Simulation summary

When monoclinic AgF6K2Rb (No. 14) is calculated with r²SCAN shifted to the HSE06 gap, the direct absorption onset at α = 1 μm⁻¹ is 4.06 eV, the calculated absorption threshold measured from the band-gap energy is 1.15 eV, the direct absorption onset at α = 10 μm⁻¹ is 4.52 eV, the α at 589 nm (direct transitions only) is 0.00 per μm and the photovoltaic efficiency limit of a 0.5 μm film from direct optical transitions is 0.0 %.